Computed values

With DFT-PBEsol, we obtain for a film with its surfaces parallel to the (10-10) planes of Bi<sub>2</sub>La<sub>3</sub>Se (roughly 12 angstroms thick, using the ordered phase's crystallographic axes, outermost bismuth atoms replaced by arsenic) a mean distance to the nearest neighbour of 2.969 Å, a height between the outermost atoms of 9.748 Å and a distance from a replaced site to the nearest atom of the rest of the film of 2.834 Å.

Calculations on As incorporated on the Ge sublattice (As<sub>Ge</sub>) (site 1 of 5) in Sn<sub>3</sub>Si<sub>3</sub>CGe<sub>5</sub> (space group Cm, #8) (1-in-15 replacement) with DFT-r2SCAN yield a substitution energy of 0.13 eV.

Calculations on a neutral Ga vacancy (next to 3 As and 1 P) in Ga3Al3PAs5 (space group Pm) (24-atom cell, from the pure elements) with DFT (LDA) (remark: doubtful: it includes the strain energy of another functional's geometry) yield a formation energy of 3.71 eV.

Calculations on Ta incorporated on the Sn sublattice (Ta<sub>Sn</sub>) in a sheet of SnTeS<sub>4</sub> (1-in-12 replacement) with rMS-RPBEl yield an electron affinity of 5.06 eV.

With DFT-PBEsol, we obtain for Ga<sub>3</sub>Al<sub>3</sub>NP<sub>3</sub>As<sub>2</sub> (space group Pm, #6) an energy of mixing from Ga6NP3As2 and Al6NP3As2 in the Pm structure of 12.45 meV/atom.

With optB88-vdW, we obtain for the Zn<sub>2</sub>Y<sub>3</sub>Si<sub>4</sub> (0 1 0) surface (space group C2/m, #12) (8.1 Å slab) a work function of 4.32 eV.

With rVV10, we obtain for Hf incorporated on the Ti sublattice (Hf<sub>Ti</sub>) in ordered Zr<sub>0.5</sub>Ti<sub>0.5</sub>Se<sub>1.5</sub>Te<sub>0.5</sub> (space group P3m1, #156) (1-in-4 replacement) (remark: doubtful) a density of states within about 0.4 eV of the Fermi level of 0.312 states/eV per atom.

Calculations on Sn substituting for Si in Mn3Si (space group Fm-3m) (1 in 8) with PBEsol+DMFT (remark: doubtful: the result may owe much to the strain of another method's geometry) yield a largest lasting moment of a d shell in the paramagnet of 2.503 μB and a largest instantaneous moment of a d shell of 2.902 μB.

With DFT-PBEsol, we obtain for the Rh<sub>2</sub>BaSb (10-10) surface (space group R-3m, #166) (7.8 Å slab) a surface energy of 1.13 J/m².

Calculations on a neutral Zn vacancy in CsZnAs (space group P-6m2) (36-atom cell) with RS-DDH (remark: doubtful) yield a calculated widest gap near the Fermi level of 0.447 eV and a net spin moment of the cell of 2 μB.

Calculations on RuBaPF (space group P4/nmm, #129) with PET-MAD-S 1.6 (machine-learned potential) yield a volume of 19.6 Å³ per atom.

With r2SCAN+rVV10, we obtain for Se incorporated on the Zn sublattice (Se<sub>Zn</sub>) in kesterite SnZnCu<sub>2</sub>S<sub>4</sub> (1-in-4 replacement) a substitution energy of 3.66 eV.

With DFT-HSE06, we obtain for La4Ag3Zn (space group P4/mmm) a density of states within about 0.4 eV of the Fermi level of 0.775 states/eV per atom.

With DFT-PBEsol, we obtain for In<sub>2</sub>Mg (space group C2/c, #15) a formation energy of -0.08 eV per atom.

Calculations on Bi<sub>3</sub>Zn<sub>2</sub>Ca<sub>2</sub> (space group P-1, #2) with DFT-r2SCAN yield a density of states within about 0.4 eV of the Fermi level of 0.115 states/eV per atom.

With LAK, we obtain for Ga substituting for Si in Si4Sn3Ge (space group P-43m) (25% Ga) a density of states within about 0.4 eV of the Fermi level of 0.335 states/eV per atom.

Calculations on a neutral vacant In site (Va<sub>In</sub>) (site 2 of 2) in In<sub>3</sub>Pd<sub>12</sub>Pt (space group P4/mmm, #123) (32-atom supercell, elemental reference states) with r2SCAN+D3(BJ)-ATM+SOC (remark: doubtful: it includes the strain energy of another functional's geometry) yield a formation energy of 3.73 eV.

Calculations on a film with its surfaces parallel to the (101) planes of In<sub>3</sub>Sr<sub>2</sub>Ba (~8 Å thick ({310} of the parent cubic lattice)) with HSE12s (remark: doubtful) yield a work function of 2.93 eV.

Calculations on Pb<sub>5</sub>Sn<sub>3</sub>Cu<sub>4</sub> (space group P-43m, #215) with PET-OMat-S (machine-learned potential) yield a formation energy of 0.11 eV per atom.

Calculations on a film with its surfaces parallel to the (010) planes of Al<sub>2</sub>GaN<sub>3</sub> (~14 Å thick ({110} of the parent cubic lattice)) with HSEsol yield an ionization potential of 6.60 eV.

Calculations on La substituting for Mo in 2H-MoSe2 (space group P63/mmc) (25% La) with r2SCAN+D3(BJ) yield a lattice constant a of 3.412 Å, a lattice constant c of 13.27 Å, a mean distance from the doped site to its 6 nearest neighbours of 2.921 Å and a change in volume per atom of 8.971 %.

Calculations on B<sub>3</sub>AlNAs<sub>2</sub>P (space group Amm2, #38) with DFT-PBEsol yield a volume of 12.6 Å³ per atom.

Calculations on ordered Cd<sub>0.75</sub>Hg<sub>0.25</sub>S<sub>0.5</sub>Se<sub>0.25</sub>Te<sub>0.25</sub> (space group Amm2, #38) with DFT-r2SCAN yield a density of 5.830 g/cm³, a mean distance to the nearest neighbour of 2.611 Å, a lattice constant a of 4.344 Å, a lattice constant b of 8.675 Å, a lattice constant c of 12.22 Å and a mean distance from Cd to its 4 nearest neighbours of 2.655 Å.

With mBJ, we obtain for Au2HgO4 (space group I41/a) a calculated band gap of 1.99 eV.